orthorhombic InAm2SbO7 [Imma, no. 74]
functional: DFT (r2SCAN)
magnitude of m_s(Am) with SOC: 5.23 Bohr magnetons
total spin moment M_spin with spin–orbit coupling (SOC): 11.70 μB per formula unit